DFT results

VMnFe (P3m1) was studied in DFT-r2SCAN, where its calculated band gap equals 0.0 eV.
Within DFT-HSE06, Li<sub>3</sub>Fe<sub>2</sub>HP<sub>4</sub>O<sub>14</sub> (P-1) is found to have a calculated band gap of 4.3 eV.
CuZnSi2O6 (C2/c) was studied in DFT-r2SCAN, where its calculated band gap equals 1.2 eV.
Within r2SCAN+rVV10, C<sub>18</sub>H<sub>12</sub>N<sub>6</sub> (P-1) is found to have a calculated band gap of 2.9 eV.